{"compound": "TaWS4", "space_group": "P-6m2", "system": "neutral antisite Ta on the W sublattice, 24-atom supercell", "method": "PBE+D3(BJ)", "mean outward shift of the defect site's first shell of neighbours [Å]": 0.027, "largest shift of a host atom [Å]": 0.029}
{"compound": "ZrWN2", "space_group": "P3", "system": "neutral N vacancy, 36-atom supercell", "method": "PBEsol", "mean outward shift of the defect site's first shell of neighbours [Å]": -0.028, "largest shift of a host atom [Å]": 0.121}
{"compound": "TiMoN2", "space_group": "P-6m2", "system": "neutral Ti vacancy, 36-atom supercell", "method": "PBE", "mean outward shift of the defect site's first shell of neighbours [Å]": 0.084, "largest shift of a host atom [Å]": 0.086}
{"compound": "Mg2HgZnO4", "space_group": "Amm2", "system": "neutral antisite Zn on the Hg sublattice, 32-atom supercell", "method": "r2SCAN", "mean outward shift of the defect site's first shell of neighbours [Å]": -0.237, "largest shift of a host atom [Å]": 0.246}
{"compound": "B2SbAs", "space_group": "P-4m2", "system": "neutral antisite As on the B sublattice, 32-atom supercell", "method": "PBEsol", "mean outward shift of the defect site's first shell of neighbours [Å]": 0.344, "largest shift of a host atom [Å]": 0.470}
{"compound": "InAlS3", "space_group": "R-3", "system": "neutral Al vacancy, 30-atom supercell", "method": "PBE", "mean outward shift of the defect site's first shell of neighbours [Å]": -0.033, "largest shift of a host atom [Å]": 1.092}
{"compound": "CSi9", "space_group": "I-4m2", "system": "neutral Si vacancy (site 5 of 5), 50-atom supercell", "method": "PBE", "mean outward shift of the defect site's first shell of neighbours [Å]": -0.384, "largest shift of a host atom [Å]": 0.490}
{"compound": "WSSe", "space_group": "P-6m2", "system": "neutral antisite Se on the S sublattice, 24-atom supercell", "method": "PBE+D3(BJ)", "mean outward shift of the defect site's first shell of neighbours [Å]": 0.026, "largest shift of a host atom [Å]": 0.027}
{"compound": "ordered W0.75Mo0.25S2", "space_group": "P-6m2", "system": "neutral S vacancy (site 1 of 4), 48-atom supercell", "method": "PBE+D3(BJ)", "mean outward shift of the defect site's first shell of neighbours [Å]": -0.046, "largest shift of a host atom [Å]": 0.052}
{"compound": "PdCu2O4", "space_group": "C2/c", "system": "neutral Cu vacancy (site 1 of 2), 28-atom supercell", "method": "PBEsol", "mean outward shift of the defect site's first shell of neighbours [Å]": 0.142, "largest shift of a host atom [Å]": 0.189}
{"compound": "ordered Mg0.5Zn0.5Se", "space_group": "P3m1", "system": "neutral Mg vacancy, 36-atom supercell", "method": "PBEsol", "mean outward shift of the defect site's first shell of neighbours [Å]": -0.214, "largest shift of a host atom [Å]": 0.253}
{"compound": "theta-Al2O3", "system": "neutral O vacancy (site 3 of 3), 30-atom supercell", "method": "PBE", "mean outward shift of the defect site's first shell of neighbours [Å]": -0.027, "largest shift of a host atom [Å]": 0.196}
{"compound": "MnAl2O4 spinel", "space_group": "Fd-3m", "system": "neutral Al vacancy, 56-atom cell", "method": "r2SCAN", "mean outward shift of the defect site's first shell of neighbours [Å]": 0.282, "largest shift of a host atom [Å]": 0.289}
{"compound": "Fe5ZnO8", "space_group": "F-43m", "system": "neutral Fe vacancy (6-fold site), 28-atom cell", "method": "PBEsol", "mean outward shift of the defect site's first shell of neighbours [Å]": 0.189, "largest shift of a host atom [Å]": 0.296}
{"compound": "Si4Ge3Sn", "space_group": "Cm", "system": "neutral Sn vacancy, 32-atom cell", "method": "PBEsol", "mean outward shift of the defect site's first shell of neighbours [Å]": -0.430, "largest shift of a host atom [Å]": 0.587}
{"compound": "BiSb3Se2Te4", "space_group": "P1", "system": "neutral antisite Bi on the Se sublattice (next to 1 Bi and 5 Sb), 30-atom supercell", "method": "PBE+D3(BJ)", "mean outward shift of the defect site's first shell of neighbours [Å]": 0.080, "largest shift of a host atom [Å]": 0.197}
{"compound": "Rb3InS3", "space_group": "C2/m", "system": "neutral Rb vacancy (next to 6 S), 28-atom cell", "method": "PBEsol", "mean outward shift of the defect site's first shell of neighbours [Å]": 0.171, "largest shift of a host atom [Å]": 0.474}
{"compound": "ilmenite-type MgGeO3", "space_group": "R-3", "system": "neutral Mg vacancy, 40-atom cell", "method": "PBEsol", "mean outward shift of the defect site's first shell of neighbours [Å]": 0.088, "largest shift of a host atom [Å]": 0.116}
{"compound": "Li3SbTe4", "space_group": "P-43m", "system": "neutral Li vacancy, 32-atom supercell", "method": "PBE", "mean outward shift of the defect site's first shell of neighbours [Å]": 0.131, "largest shift of a host atom [Å]": 0.132}
{"compound": "BiSb3Te6", "space_group": "Cm", "system": "neutral antisite Bi on the Sb sublattice (site 1 of 3), 30-atom supercell", "method": "PBE+D3(BJ)", "mean outward shift of the defect site's first shell of neighbours [Å]": 0.052, "largest shift of a host atom [Å]": 0.070}
{"compound": "Pt6InSb", "space_group": "P4/mmm", "system": "neutral Sb vacancy, 32-atom supercell", "method": "PBE", "mean outward shift of the defect site's first shell of neighbours [Å]": -0.073, "largest shift of a host atom [Å]": 0.095}
{"compound": "ordered Si0.5Ge0.5", "space_group": "Pm", "system": "neutral Ge vacancy (site 1 of 8), 32-atom supercell", "method": "PBE", "mean outward shift of the defect site's first shell of neighbours [Å]": -0.110, "largest shift of a host atom [Å]": 0.419}
{"compound": "Mg2ZnO3", "space_group": "P-3m1", "system": "neutral O vacancy (site 3 of 4), 48-atom supercell", "method": "LDA", "mean outward shift of the defect site's first shell of neighbours [Å]": 0.012, "largest shift of a host atom [Å]": 0.013}
{"compound": "PdSeS", "space_group": "Pca21", "system": "neutral S vacancy, 24-atom cell", "method": "r2SCAN+rVV10", "mean outward shift of the defect site's first shell of neighbours [Å]": -0.153, "largest shift of a host atom [Å]": 0.480}